- AuReO4 in Cmcm: DFT-r2SCAN formation energy -1.20 eV per atom
- MgAl2 in I4/mmm: DFT-r2SCAN magnetic moment 0.00 μB per atom